First-principles data

HSE06 gives a (101) slab of tetragonal Cu2ZnCl4 (I-42m, tetragonal) (4.7 Å film) an ionization potential (IP) of 6.8 eV. HSE03 predicts that trigonal ZnRe2O8 (P-3m1, trigonal) has a computed minimum direct band gap of 5.095 eV. r²SCAN predicts that a free-standing 2D crystal of monoclinic HfTiSnS6 (Cm, monoclinic) (1 layer) has a direction-averaged hole mass mh (harmonic mean) of 0.398 m0. r²SCAN gives a (110) film of Mg2ZrTi (about 8 Å thick) a D(E) averaged from about 0.2 eV below to about 0.2 eV above EF of 1.032 states/eV per atom.